Simulation summary

Formula & System & Method & Remark & s-like net spin within the atom's PAW radius [electrons] & Atomic p spin population (PAW sphere) [electrons] & d-projected spin population within the atomic PAW sphere [electrons] \\
\hline
a-InGaZnO$_{4}$ at a low density of 4.75 g/cm³ & Zn atom (neighbours O at 1.90, 2.03 and 2.20 Å; H at 1.68 Å; nearest metal Zn at 2.68 Å; 1.68 Å from the defect) at an O vacancy holding one H (charge 0; as H on metal; the missing O was bonded to 2 In and 1 Zn; nearest metals In at 2.1 Å, Zn at 2.2 Å, In at 2.4 Å, Ga at 3.1 Å and Ga at 3.8 Å) & LAK on r2SCAN geometries & a learned potential made the glass; it may ionize in a larger cell; this form is never the stable one in HSE06 & 0.006 & 0.005 & 0.005 \\